Simulation summary

otherwise H-covered Si(110), band of the bend of SiH bonded to three Si (2 modes per cell) at the reacting site after the step SiH4(g) → SiH3* + H* (at two bonded surface atoms (bare Si and bare Si)), 1.3 nm² cell | rev-vdW-DF2 (remark: the product may have lower forms) | ω_harm (intensity-weighted mean): 611 cm-1
amorphous SiO2 with 4.1 Si-CH3 per nm², band of the antisymmetric C-H stretch of CH3 bonded to Si (11 modes per cell), 1.5 nm² supercell | rev-vdW-DF2 (remark: such values missed their lab check in r2SCAN+rVV10; one small patch, and a learned potential made the glass) | ω_harm (intensity-weighted mean): 3049 cm-1
adsorbate-free β-Si₃N₄(0001) surface, band of the umbrella of CH3 bonded to N (4 modes per cell) at the reacting site after the step Hf(NEtMe)4 → Hf(NEtMe)3* + NEtMe*, 1.5 nm² supercell | r2SCAN+rVV10 (remark: such values missed their lab check in r2SCAN+rVV10; the product may have lower forms) | ω_harm (intensity-weighted mean): 1429 cm-1